{"formula": "PdAuSn intermetallic", "sg": "I4mm, #107", "case": "(110) facet, 15.0 Å thick", "xc": "HSE12s", "theoretical band gap [eV]": 0.0}